DFT results

| Formula | Symmetry | Case | Functional | Remark | Specific surface energy [J m-2] |
|---|---|---|---|---|---|
| (12-2)-oriented ordered Ge0.3125Si0.6875 surface | P1 | - | r2SCAN | may be polar | 1.51 |
| Tm2Ni3In5 | Cmc21 | (021) surface, no spin | r2SCAN | - | 1.18 |
| (10-11)-oriented hexagonal antiperovskite Ba3SbN surface | - | - | r²SCAN+rVV10 | may be polar | 0.65 |
| (21-31)-oriented TeO3 surface | R-3c | - | r2SCAN | - | 1.32 |
| Hf-Co compound Hf2Co17 | R-3m | (21-31) face | r2SCAN | - | 2.51 |
| (110)-oriented full-Heusler Ru2TiGe surface | - | - | r2SCAN | - | 2.42 |
| protactinium germanide Pa3Ge | Pm-3m | (221) face | r2SCAN | - | 1.66 |
| (101)-oriented chalcopyrite ZnSiSb2 surface | - | - | r²SCAN+rVV10 | - | 0.71 |